ordered AlP0.5Sb0.5 (P3m1, no. 156) by PBEsol+D3 => CBM effective mass 0.16 m0
rhombohedral LaAlO3 (R-3c, no. 167), [11-20] axis strained uniaxially by +0.75% by DFT (PBEsol) => CBM effective mass 0.66 m0
Ga1 La2 O6 Sc1 (P4/mmm, no. 123) by DFT (PBEsol) => CBM effective mass 0.58 m0
Ge1 Na6 O8 W1 (P2, no. 3) by DFT (PBEsol) (remark: doubtful) => CBM effective mass 1.01 m0
sulvanite-type Cu3TaSe4, [111] axis strained uniaxially by +1.6% by r2SCAN meta-GGA => CBM effective mass 1.06 m0
Y2InN3 (Immm) by rev-vdW-DF2 => CBM effective mass 0.38 m0
4H-SiC, +0.8% equibiaxial strain in (11-20) by DFT (PBEsol) => CBM effective mass 0.35 m0; vs experiment: unstrained SiC (4H, P63mc): electron mass 0.36 m_e (300 K)
Zn4GeSiO8 (P3m1) by DFT (PBEsol) => CBM effective mass 0.28 m0
cristobalite-like BPO4, [110] axis strained uniaxially by -0.5% by DFT (PBE) => CBM effective mass 0.58 m0
ordered Hf0.25Zr0.5Ti0.25O2 (C222, no. 21), under biaxial strain of +3% in the (001) plane, other dimensions fixed by r2SCAN meta-GGA => CBM effective mass 1.11 m0
Ge1 Hf1 N8 Si4 (Pm, no. 6), -1.2% equibiaxial strain in (001) by DFT (PBE) => CBM effective mass 1.38 m0
ordered SrHf0.5Ti0.5O3 (Amm2, no. 38) by DFT (PBEsol) => CBM effective mass 2.92 m0
Al1 N6 Sc5 (R32, no. 155) by DFT-LDA => CBM effective mass 0.43 m0
Ba2ScTaO6 (Pmm2), +3% uniaxial strain along [100], other dimensions held by rSCAN => CBM effective mass 0.61 m0
Mg2Zn3O5 (R3m), at 1.5 GPa by DFT-LDA => CBM effective mass 0.24 m0
alpha-NaH2N (Fddd, no. 70) by PBEsol+D3(BJ) => CBM effective mass 0.40 m0
Ag2 Ge1 Pb1 Te4 (Ama2, no. 40), -1.6% equibiaxial strain in (001) by optB88-vdW => CBM effective mass 0.73 m0
Ba3 Ga1 O7 P1 (P6_3mc, no. 186) by r2SCAN meta-GGA => CBM effective mass 0.54 m0
ordered GaP0.2As0.8 (R3m, no. 160), under biaxial strain of +1.5% in the (0001) plane, other dimensions fixed by DFT (PBEsol) => CBM effective mass 0.03 m0
orthorhombic ZnGeN2 (Pna21), +2% biaxial strain in the (001) plane by DFT (PBE) => CBM effective mass 0.15 m0
F4 Ga1 Li1 (R-3m, no. 166) by PBE+D3(BJ) => CBM effective mass 0.60 m0
Ga1 Li1 Lu4 S8 (F-43m, no. 216) by DFT (PBEsol) => CBM effective mass 0.25 m0
TlSe-type KInS2 (I4/mcm, no. 140), at the lattice parameters of TlInS2 by DFT (PBEsol) => CBM effective mass 0.28 m0
Br3 Cu1 Na2 (P-3m1, no. 164) by AM05 => CBM effective mass 0.28 m0
ordered In0.5GaAl0.5S3 (R3, no. 146) by DFT (PBEsol) => CBM effective mass 0.11 m0
Al1 Ga1 O3 (R3c, no. 161), +0.8% equibiaxial strain in (0001) by GLLB-SC => CBM effective mass 0.37 m0
Al1 B2 N3 (P6_3/mmc, no. 194) by PBEsol+D3(BJ) => CBM effective mass 0.69 m0
ordered MgSn0.5Ge0.5O3 (R3, no. 146) by RPBE => CBM effective mass 0.30 m0
AlB7N8 (Pmm2) by DFT-LDA => CBM effective mass 0.62 m0
Al1 Cs1 Se1 Te1 (Fmmm, no. 69), [010] axis strained uniaxially by +3% by optB88-vdW => CBM effective mass 0.42 m0
fluorite TiO2 (Fm-3m) by DFT-LDA => CBM effective mass 0.63 m0; vs experiment: TiO2 (anatase, I41/amd): electron mass 1 m_e (approximate)
O4 Se2 Ti3 (C2, no. 5) by DFT-LDA (remark: doubtful) => CBM effective mass 1.34 m0